Computed values

## NaLa4FeO8 (No. 65)
PBE+U results
lattice constant a: 5.651 Å
lattice parameter b: 12.52 Å
lattice parameter c: 5.693 Å

## HfZr2SiO8 (No. 12), uniaxial strain ε = -2% along [100]
DFT (PBEsol) results
lattice constant a: 9.050 Å
lattice parameter b: 6.235 Å
lattice parameter c: 4.780 Å
ρ_calc: 6.366 g/cm^3
mean nearest-neighbor separation: 1.910 Å
minimum first-shell distance around O: 1.818 Å

## ordered GeSe0.5Te0.5 (No. 166)
DFT (PBEsol) results
lattice constant a: 4.060 Å
lattice parameter c: 19.82 Å
ρ_calc: 6.195 g/cm^3
mean nearest-neighbor separation: 2.837 Å

## YInGa2N4 (No. 47), at 15 GPa
DFT (PBEsol) results
lattice constant a: 3.157 Å
lattice parameter b: 4.478 Å
lattice parameter c: 6.205 Å
ρ_calc: 7.558 g/cm^3
mean nearest-neighbor separation: 2.203 Å
minimum first-shell distance around Y: 2.239 Å

## ordered Hf0.25Zr0.75O2 (No. 111), (001) plane strained biaxially by -1%
DFT (PBEsol) results
lattice constant a: 5.010 Å
lattice parameter c: 5.188 Å
ρ_calc: 7.398 g/cm^3
mean nearest-neighbor separation: 2.057 Å
minimum first-shell distance around Zr: 2.065 Å
out-of-plane strain ε_⊥ for the (001) orientation: 0.462 %

## TlI, ultrathin sheet
DFT (PBEsol) results
lattice constant a: 4.839 Å
mean nearest-neighbor separation: 3.237 Å
thickness between the outermost atoms: 3.391 Å

## ordered Hf0.5Zr0.5Mo2 (No. 216), at 15 GPa
DFT (PBEsol) results
lattice constant a: 7.355 Å
ρ_calc: 10.91 g/cm^3
mean nearest-neighbor separation: 2.750 Å
minimum first-shell distance around Zr: 3.049 Å
distance from Zr to its farthest first-shell neighbor: 3.185 Å
relative change in volume ΔV/V_0: -6.216 %

## ordered Gd6Co2Ga0.5Al0.5 (No. 71)
PBE+U results
lattice constant a: 9.385 Å
lattice parameter b: 9.666 Å
lattice parameter c: 10.14 Å

## ordered Hf0.25Ti0.25Zr0.5O2 (No. 2), (001) plane strained biaxially by -3%
DFT (r2SCAN) results
lattice constant a: 4.657 Å
lattice parameter b: 5.558 Å
lattice parameter c: 5.834 Å
ρ_calc: 6.353 g/cm^3
mean nearest-neighbor separation: 1.996 Å
minimum first-shell distance around O: 1.955 Å

## AgYTe2 (No. 123), at 1 GPa
DFT (PBE) results
lattice constant a: 4.316 Å
lattice parameter c: 6.111 Å
ρ_calc: 6.594 g/cm^3
mean nearest-neighbor separation: 3.052 Å
average Y-site bond length (6 nearest neighbors): 3.053 Å
measured: AgYTe2 (trigonal, CuScS2 type, P3m1) at ambient pressure: density = 6.6 g/cm³ (X-ray)

## Ni3AgIn6 (P3m1), -1.2% biaxial strain in the (11-20) plane
DFT (PBEsol) results
lattice constant a: 4.408 Å
lattice parameter c: 10.63 Å
ρ_calc: 8.931 g/cm^3
mean nearest-neighbor separation: 2.597 Å
minimum first-shell distance around Ag: 2.760 Å
distance from Ag to its farthest first-shell neighbor: 3.017 Å

## CdZnO2 (P3m1)
DFT (PBE) results
lattice constant a: 3.448 Å
lattice parameter c: 11.38 Å
ρ_calc: 5.947 g/cm^3
mean nearest-neighbor separation: 2.070 Å

## CdZn2S3 (P3m1), -3.6% uniaxial strain along [1-100]
DFT (r2SCAN) results
lattice constant a: 3.819 Å
lattice parameter c: 19.54 Å
ρ_calc: 4.451 g/cm^3
mean nearest-neighbor separation: 2.352 Å
minimum first-shell distance around S: 2.316 Å
distance from S to its farthest first-shell neighbor: 2.526 Å

## TiZnGa2 (P4/mmm)
DFT (PBE) results
lattice constant a: 3.971 Å
lattice parameter c: 3.887 Å
ρ_calc: 6.844 g/cm^3
mean nearest-neighbor separation: 2.779 Å
minimum first-shell distance around Ti: 2.779 Å
distance from Ti to its farthest first-shell neighbor: 2.808 Å

## Pd6GeSi2 (P-62m), +2% biaxial strain in the (0001) plane
DFT (r2SCAN) results
lattice constant a: 6.664 Å
lattice parameter c: 3.404 Å
ρ_calc: 9.733 g/cm^3
mean nearest-neighbor separation: 2.495 Å
minimum first-shell distance around Si: 2.424 Å
distance from Si to its farthest first-shell neighbor: 2.669 Å

## Li2CuAlN2 (Pmn21)
DFT (PBE) results
lattice constant a: 3.202 Å
lattice parameter b: 7.544 Å
lattice parameter c: 4.762 Å
ρ_calc: 3.823 g/cm^3
mean nearest-neighbor separation: 1.949 Å